Simulation summary

| Compound | Space group | Method | Result |
|---|---|---|---|
| Hf$_2$TiCo$_2$Si$_3$ | Cmcm | r²SCAN | avg. Bader vol. (Hf) 13.8 Å^3; avg. Bader vol. (Ti) 11.3 Å^3; avg. Bader vol. (Co) 13.8 Å^3; avg. Bader vol. (Si) 16.7 Å^3 |
| Ba5PdAg2 | C2/c | r²SCAN | avg. Bader vol. (Ba) 38.9 Å^3; avg. Bader vol. (Pd) 41.8 Å^3; avg. Bader vol. (Ag) 52.7 Å^3 |
| Fr$_3$BiO$_4$ | P$\bar{1}$ | r2SCAN+rVV10 | avg. Bader vol. (Fr) 38.2 Å^3; avg. Bader vol. (Bi) 15.5 Å^3; avg. Bader vol. (O) 17.3 Å^3 |
| Y$_3$Ni$_6$Sn$_5$ | Immm | r²SCAN | avg. Bader vol. (Y) 15.7 Å^3; avg. Bader vol. (Ni) 15.1 Å^3; avg. Bader vol. (Sn) 23.4 Å^3 |
| Ti4InN | Cmcm | r²SCAN | avg. Bader vol. (Ti) 13.1 Å^3; avg. Bader vol. (In) 27.2 Å^3; avg. Bader vol. (N) 12.0 Å^3 |
| BaScPt$_2$Zn | I$\bar{4}$m2 | r²SCAN | avg. Bader vol. (Ba) 24.8 Å^3; avg. Bader vol. (Sc) 11.7 Å^3; avg. Bader vol. (Pt) 29.1 Å^3; avg. Bader vol. (Zn) 16.5 Å^3 |
| NiPd$_2$Bi$_4$ | C2/m | r²SCAN | avg. Bader vol. (Ni) 13.9 Å^3; avg. Bader vol. (Pd) 20.4 Å^3; avg. Bader vol. (Bi) 27.2 Å^3 |
| Zr$_5$Ru | P4/mmm | r²SCAN | avg. Bader vol. (Zr) 20.8 Å^3; avg. Bader vol. (Ru) 23.3 Å^3 |
| Fr4OsO4 | I4/m | r2SCAN+rVV10 | avg. Bader vol. (Fr) 36.5 Å^3; avg. Bader vol. (Os) 21.9 Å^3; avg. Bader vol. (O) 15.4 Å^3 |
| HfNb2Al4 | I4/mmm | r²SCAN | avg. Bader vol. (Hf) 17.1 Å^3; avg. Bader vol. (Nb) 18.2 Å^3; avg. Bader vol. (Al) 17.1 Å^3 |
| Ta$_2$Ru$_3$Sn$_2$ | R3m | r²SCAN | avg. Bader vol. (Ta) 14.8 Å^3; avg. Bader vol. (Ru) 18.7 Å^3; avg. Bader vol. (Sn) 18.2 Å^3 |
| K$_3$RaCu$_7$S$_6$ | C2/m | r²SCAN | avg. Bader vol. (K) 21.0 Å^3; avg. Bader vol. (Ra) 30.3 Å^3; avg. Bader vol. (Cu) 14.6 Å^3; avg. Bader vol. (S) 29.0 Å^3 |
| Sc$_3$MgN | Pm | r²SCAN | avg. Bader vol. (Sc) 17.1 Å^3; avg. Bader vol. (Mg) 27.4 Å^3; avg. Bader vol. (N) 15.1 Å^3 |
| Fe$_3$Ni$_8$ | C2/m | r²SCAN | avg. Bader vol. (Fe) 10.2 Å^3; avg. Bader vol. (Ni) 11.1 Å^3 |
| La2Pt4AgGe3 | P-4m2 | r²SCAN | avg. Bader vol. (La) 21.1 Å^3; avg. Bader vol. (Pt) 22.9 Å^3; avg. Bader vol. (Ag) 17.4 Å^3; avg. Bader vol. (Ge) 15.8 Å^3 |
| RbTlCaI4 | I4mm | r2SCAN+rVV10 | avg. Bader vol. (Rb) 32.3 Å^3; avg. Bader vol. (Tl) 38.8 Å^3; avg. Bader vol. (Ca) 13.7 Å^3; avg. Bader vol. (I) 55.5 Å^3 |
| Ba4GeSb | Pnma | r²SCAN | avg. Bader vol. (Ba) 34.6 Å^3; avg. Bader vol. (Ge) 51.4 Å^3; avg. Bader vol. (Sb) 58.0 Å^3 |
| Pd$_2$Ag$_3$Au$_4$ | C2/m | r²SCAN | avg. Bader vol. (Pd) 16.1 Å^3; avg. Bader vol. (Ag) 15.4 Å^3; avg. Bader vol. (Au) 18.3 Å^3 |
| Ba$_2$ZnGa$_3$Sn$_4$ | P$\bar{4}$m2 | r²SCAN | avg. Bader vol. (Ba) 28.3 Å^3; avg. Bader vol. (Zn) 20.6 Å^3; avg. Bader vol. (Ga) 22.6 Å^3; avg. Bader vol. (Sn) 30.9 Å^3 |
| RbTl$_2$TaCl$_8$ | P2/m | r2SCAN+rVV10 | avg. Bader vol. (Rb) 29.4 Å^3; avg. Bader vol. (Tl) 32.7 Å^3; avg. Bader vol. (Ta) 10.8 Å^3; avg. Bader vol. (Cl) 31.8 Å^3 |
| Sr3Pt2 | R-3 | r²SCAN | avg. Bader vol. (Sr) 22.6 Å^3; avg. Bader vol. (Pt) 39.9 Å^3 |
| C$_{12}$H$_{34}$Cl$_2$N$_4$O$_2$P$_2$Pt | P$\bar{1}$ | r2SCAN+rVV10 | avg. Bader vol. (N) 14.0 Å^3; avg. Bader vol. (H) 5.6 Å^3; avg. Bader vol. (Pt) 25.4 Å^3; avg. Bader vol. (C) 10.0 Å^3; avg. Bader vol. (P) 9.6 Å^3; avg. Bader vol. (O) 21.0 Å^3 |
| filled skutterudite EuPt$_4$Ge$_{12}$ | - | r²SCAN | avg. Bader vol. (Eu) 20.0 Å^3; avg. Bader vol. (Pt) 22.2 Å^3; avg. Bader vol. (Ge) 18.0 Å^3 |
| NpRh$_2$Ge$_2$ | I4/mmm | r²SCAN | avg. Bader vol. (Np) 21.1 Å^3; avg. Bader vol. (Rh) 18.0 Å^3; avg. Bader vol. (Ge) 16.2 Å^3 |